Computed values

Compound, System, Theory, Remark, "Energy of the conduction band minimum relative to the (+1/-1) transition level, between each charge state's most favourable site [eV]"
hydrogen interstitial (H_i) in a-InGaZnO4 quenched at a rate of 3 K/ps, average over samples, HSE06 (relaxed in HSE06), "a learned potential made the glass; not checked against measurements; the RPA puts such levels lower in energy; some of its traps are shallow in r2SCAN, and may ionise in a larger cell", -0.63